crystal & symmetry & case & method & remark & result \\
\hline
TaNbRu4Co2 & P4/mmm & neutral Nb-on-Ta antisite, 32-atom cell, from the pure elements & r2SCAN+SOC & doubtful: it includes the strain energy of another functional's geometry & defect formation energy 0.2 eV \\
Y₂RuF₂(100) slab & I4/mmm, no. 139 & film 5.2 angstroms in thickness & r2SCAN meta-GGA & - & calculated band gap 0.0 eV \\